r2SCAN meta-GGA predicts that Ta3Co3C in Fd-3m (remark: has imaginary modes) has a minimum phonon frequency (negative if imaginary) of -98 cm-1 and a maximum phonon frequency of 720 cm-1. r2SCAN meta-GGA gives Co2Si3 in P-4c2, No. 116 (remark: has imaginary modes) a minimum phonon frequency (negative if imaginary) of -131 cm-1 and a maximum phonon frequency of 469 cm-1. r²SCAN+rVV10 gives Bi6SiTe10 in R-3m, No. 166 (remark: has imaginary modes) a minimum phonon frequency (negative if imaginary) of -37 cm-1 and a maximum phonon frequency of 223 cm-1.